DFT results

compound & space group & case & theory & remark & result \\
\hline
PbGe2Br6 & C2/m, monoclinic & 2D slab, 2 monolayers & HISS & - & calculated smallest direct gap 3.641 eV; hole mass (harmonic mean over directions) 2.141 m_e \\
rhodium silver fluoride (RhAg2F8) & C2/m, monoclinic & (100) face, film 14.5 angstroms in thickness & HISS & - & net moment 0.27 μB per atom \\
Mg4W3TeO16 & C2 & - & BEEF-vdW & - & mean electron mass 1.67 electron masses \\
titanium aluminum oxide (Ti3AlO) & Cmcm, orthorhombic & neutral V_Ti (15-fold site), 30-atom supercell, referenced to the pure elements & HSE & doubtful: it includes the strain energy of another functional's geometry & defect formation energy 2.30 eV \\
Pt4Pd3 intermetallic & Immm, orthorhombic & (010) face, film 7.8 angstroms in thickness & HISS & doubtful: it includes the strain energy of another functional's geometry & surface energy 1.79 J/m² \\
CeO & Fm-3m & (001) surface, 7.4 Å film & HSE03 & - & calculated band gap 0.00 eV \\
RuC4O4 & Ibam & - & HSE & - & calculated widest gap near the Fermi level 3.037 eV; calculated gap between filled and empty levels 3.037 eV \\
Fe5Al2 intermetallic & R-3m, rhombohedral & - & GGA-PBEsol & - & density of states within about 0.4 eV of the Fermi level 0.755 states/eV per atom; spin polarisation near the Fermi level -16.37 %; largest spin moment on one atom 2.360 μB \\
NbWMo2 intermetallic & Immm, orthorhombic & (100) face, film 9.5 angstroms in thickness & optB86b-vdW & - & density of states within about 0.2 eV of the Fermi level 0.989 states/eV per atom \\
Mg4Pd5Au4 intermetallic & C2/m, monoclinic & Hg_Au (site 1 of 2), 12.5% Hg-doped & GGA-PBEsol & - & density of states within about 0.4 eV of the Fermi level 0.348 states/eV per atom \\
cobalt trichloride (CoCl3) & - & 2D slab & N12-SX & - & electron affinity 4.39 eV \\
CsRbCuAuCl6 & I-4m2, tetragonal & - & HSE & - & volume 29.6 Å³ per atom \\